Computed values

At the PBE+U level, K2Ti2MnO7 in P21212 shows a cell volume per atom of 18 Å^3/atom.
At the DFT (PBEsol) level, Sc2ZnSiO6 in P-6m2 shows an enthalpy of formation of -2.7 eV per atom.
According to DFT (PBE), MnFe2CoNi8 in C2/m (+2% axial strain in the [100] direction) has a lattice parameter along the a axis of 8.895 angstrom, a length of lattice vector b of 4.972 angstrom, a lattice constant c of 6.127 angstrom, a theoretical density of 8.522 g/cm3, a mean nearest-neighbour distance of 2.480 angstrom and a shortest Mn–neighbor distance in the first coordination shell of 2.486 angstrom.
At the GW (G0W0@PBEsol) level, ordered AlTe0.5Se0.25S0.25 in P3m1 (+1.6% (0001) biaxial strain, out-of-plane dimension fixed) shows a theoretical energy band gap of 1.6 eV.